{"formula": "GaAlN2", "sg": "P3m1", "case": "+2% biaxial strain in the (0001) plane", "xc": "PBE", "strain normal to the (0001) plane [%]": -0.989}
{"formula": "YSc₂Al₂N₅", "sg": "R3m", "case": "R3m ordering, 20% unlike pairs", "xc": "PBEsol", "volume [Å³/atom]": 10.6}